We ran r²SCAN on InCoTiS3 (P2_1/m, No. 11) and found that its N(E) within ~0.4 eV of E_F is 0.286 states/eV per atom, its electron spin polarization in an energy window around E_F is -39.95 % and its largest atomic spin magnetic moment is 1.735 μB. We ran r²SCAN on Na2MgSnSe4 (I-4) and found that its Debye temperature from elastic constants is 155.4 K. We ran MACE-MPA-0 (machine-learned potential) on ordered Ca3Sn0.25Si0.75O (Im-3m, No. 229) and found that its cell volume per atom is 22.1 Å3/atom. We ran HSE12s on the (010) facet of Sr2HfTe4 (Pbam, No. 55) (13.1 Å slab) and found that its calculated E_g^dir is 1.401 eV. We ran PBEsol on the (100) surface of TiSiC2 (P-4m2) (14.3 Å film) and found that its valence band maximum below the vacuum level is 4.35 eV. When Rb3K2CuAsP (R3m, No. 160) is calculated with WC, the mixing enthalpy with respect to R-3m Rb3K2CuP2 and R-3m Rb3K2CuAs2 is -0.076 meV per atom. We ran HSE06 on neutral V_Mg (site 2 of 7) in Mg14NiSn (Amm2, No. 38) (32-site supercell) and found that its N(E) within ~0.4 eV of E_F is 0.332 states/eV per atom. When the (100) facet of ordered Mg0.5Zn0.5O (Pna2_1, No. 33) (11.3 Å slab) is calculated with PBEsol, the surface energy γ is 1.21 J m-2. We ran HSEsol on Au_Sn in NiAs-type PtSn (P6_3/mmc, No. 194) (1 in every 16 substituted) and found that its N(E) within ~0.4 eV of E_F is 0.302 states/eV per atom. We ran HSE06 on the (001) facet of SrLaAgSe3 (P2_1/m, No. 11) (9.7 Å slab) and found that its calculated band gap is 2.10 eV. When ordered InP0.5As0.5 (Pmc2_1, No. 26) is calculated with MACE-MPA-0+D3(BJ) (machine-learned potential), the cell volume per atom is 27.2 Å3/atom. We ran r²SCAN on a neutral N interstitial in Ta2Al (I41/amd) (24-atom cell) and found that its N(E) within ~0.4 eV of E_F is 0.470 states/eV per atom.